Calculated properties

| Formula | Space group | Functional | E_f [eV per atom] |
|---|---|---|---|
| monoclinic At2 Br3 Cl3 I1 Rb3 | Cm, No. 8 | PBEsol | -1.16 |